At the DFT (r2SCAN) level, InS (P6_3/mmc) shows a formation energy of -0.71 eV per atom. Measurements on InS (Pnnm) find a formation enthalpy of -138.1 kJ/mol (298.15 K).